Simulation summary

Q: What does HSEsol give for Pb2ZnSn3S6 [C2/m]?
A: The electron effective mass is 0.16 m_0.

Q: What does DFT (r2SCAN) give for Ti2V3Fe [R-3m]?
A: The a-axis lattice constant is 5.034 Å, the c lattice constant is 11.49 Å, the ρ_calc is 6.011 g/cm^3, the average nearest-neighbor distance ⟨dNN⟩ is 2.537 Å and the average distance between V and its 12 nearest neighbours is 2.673 Å.

Q: What does GFN1-xTB (tight binding) give for CuAu-ordered GaAs0.5P0.5?
A: The energy relative to the composition-weighted average of GaP and GaAs in their F-43m forms is -20.50 meV/atom.

Task: estimate the DFT (r2SCAN) result for V2CO [P4/mmm] (remark: not the ground state; doubtful).
Answer: net spin moment 0.31 μ_B/atom